First-principles data

We ran r2SCAN+rVV10 on C8H8O6Zn [C2/c, monoclinic] and found that its Zn 3d electron count per atom (filled states) is 10, its occupied Zn 3d band center relative to the valence band maximum is -3.99 eV, its H 1s electron count per atom (filled states) is 0.5, its occupied H 1s band center relative to the valence band maximum is -5.80 eV, its C 2p electron count per atom (filled states) is 2.6 and its occupied C 2p band center relative to the valence band maximum is -4.18 eV.

When Cu3As [Pmmn] is calculated with r²SCAN, the Cu 3d electron count per atom (filled states) is 9.7, the occupied Cu 3d band center relative to the Fermi level is -3.40 eV, the As 4s electron count per atom (filled states) is 1.8, the occupied As 4s band center relative to the Fermi level is -11.78 eV, the As 4p electron count per atom (filled states) is 4.1 and the occupied As 4p band center relative to the Fermi level is -4.75 eV.